Computed values

Crystal  System  Functional  Remark  Result
HfO$_2$(-111) (monoclinic, clean surface)  ordered monolayer of the carboxylic acid C12H25NO2 (R-COOH → RCOO* + H*, R = 11-aminoundecyl, H* on a surface anion), 2-molecule cell, 4.58 molecules/nm²  BEEF-vdW on rev-vdW-DF2 geometries  this kind of calculation missed its lab check; such changes were mostly too negative  Φ$_{coated}$ − Φ$_{uncoated}$ (step in E$_{vac}$ at zero band bending) -2.08 eV
amorphous SiO$_2$ surface bearing 1.4 free OH groups per square nanometer  etch step (*O)SiF3 + H2O(g) → *OH + SiF3(OH)(g) (H2O breaking the last Si-O back bond; once the site has reacted with 2 HF), surface Si with pre-reaction bonds to F of 1.56, 1.57 and 1.58 Å and to O of 1.59 Å, of which the 1.59 Å one breaks, lateral cell area 1.45 nm²  r2SCAN+rVV10  this method missed its lab check on barriers; a higher saddle may lie on the way; one patch of a glass that a learned potential made; one site of one small amorphous model; the surface is metastable, as it has a lower form  E$_{act}$ (adsorbed reactants → TS) 1.04 eV; energy of the transition state with respect to the infinitely separated reactants 0.41 eV; transition-state energy relative to the adsorbed products 0.89 eV